DFT results

compound  symmetry  case  functional  remark  result
HoCu2O4  C2/c  -  hybrid DFT (HSE06)  -  cell volume per atom 10.7 Å^3/atom
Cs3Mn3GaAsF9  C222  -  DFT (r2SCAN)  -  ρ 5.07 g/cm³; cohesive energy 4.08 eV atom⁻¹
TiTaC  P3m1  -  DFT (r2SCAN)  -  enthalpy of formation -0.69 eV atom⁻¹
MnCo2B4  Immm  double counting: fixed, kelvin: 600  r²SCAN+DMFT at 600 K with a fixed double counting, paramagnetic  -  paramagnetic DMFT band gap 0.0 eV; largest long-lived local moment of the paramagnet along a single axis from dynamical mean-field theory 1.24 μ_B; max. local √⟨m_z²⟩ (DMFT) 2.19 μ_B
Zr4V3CrAs4  P4/mmm  -  PBEsol+DMFT at 600 K with a fixed double counting, paramagnetic  -  paramagnetic DMFT band gap 0.0 eV; DMFT local moment μ_loc (instantaneous) 3 μ_B; long-time μ_loc (DMFT) 2.37 μ_B
NbSbSe4  P3  -  r²SCAN+rVV10  the magnetic order is undecided  magnetization M 0.14 Bohr magnetons per atom
NaInS2  R-3m  -  DFT (r2SCAN)  -  electronic part of the relative permittivity at the r²SCAN level 5.31
Co9B(061) surface  Cmcm  -  DFT (r2SCAN)  -  vacuum work function 4.37 eV
AgCo2InTe6  P21/c  -  r²SCAN+rVV10  -  magnetization M 0.00 Bohr magnetons per atom
TiRu3O6  P-1  -  r²SCAN+U  -  highest magnetic moment on any atom 0.76 μ_B; magnetization 0.00 T; magnitude of the spin polarisation P at the Fermi energy 0.00 %
Hf5B2  C2/m  -  DFT (r2SCAN)  -  cell volume per atom 16.9 Å^3/atom
CuMoTe2S6  Pca21  -  r²SCAN+rVV10  -  magnetization M 0.00 Bohr magnetons per atom
Li3In3Sn5  P63mc  (10-10) surface  r²SCAN+rVV10  -  surface formation energy 0.57 J m⁻²
Mg4Mo2O9  C2/c  -  r²SCAN+U  -  stabilization energy of the best altermagnetic state over the best non-altermagnetic state -5.6 meV per magnetic atom
MgScHfTiO6  R3  -  DFT (r2SCAN)  the magnetic order is undecided  magnetization M 0.10 Bohr magnetons per atom
LiSiB6  Cmce  -  diffusion Monte Carlo on cohesion (with LDA's fixed nodes, against r²SCAN)  -  DMC correction to the cohesive energy -0.14 eV atom⁻¹
NbRuIn2Sn3  Fmmm  -  DFT (r2SCAN)  -  magnetization M 0.00 Bohr magnetons per atom
SnNbF6  P21/c  -  r²SCAN+rVV10  -  ρ 4.68 g/cm³; energy relative to competing phases -8 meV atom⁻¹; cohesive energy 4.95 eV atom⁻¹
Ag4Cu5O10  P-1  -  SCAN  -  ρ 6.61 g/cm³; density of states at the Fermi level 0.35 per eV per atom
CuTaWO7  P1  -  r²SCAN+rVV10  -  cell volume per atom 12.8 Å^3/atom
Cu2HfO3  C2  -  DFT (r2SCAN)  -  enthalpy of formation -2.08 eV atom⁻¹
Y2Co2Se5  Imm2  -  r²SCAN+rVV10  -  highest magnetic moment on any atom 2.27 μ_B; magnetization 0.00 T; energy by which FM order is favored over the best competing order -170 meV per magnetic atom
Sn3O5Te  P2/m  -  r²SCAN+rVV10  -  enthalpy of formation -1.62 eV atom⁻¹
YFeC  P42/mmc  (100) surface  DFT (r2SCAN)  -  vacuum work function 2.89 eV